Calculated properties

Sn$_{3}$SeS$_{2}$ in Pnma by r2SCAN meta-GGA → net moment 0.0 μB/atom
Ir$_{5}$Zn$_{2}$SiB$_{2}$ in P4/mbm by r2SCAN meta-GGA → net moment 0.0 μB/atom